DFT results

[PET-OMat-S (machine-learned potential)] GeSi5C2 in R3m, +2% biaxial strain in the (0001) plane: volume = 15.6 Å³ per atom
[GFN1-xTB (tight binding)] monoclinic In4AlN5 in C2/m: volume = 13.5 Å³ per atom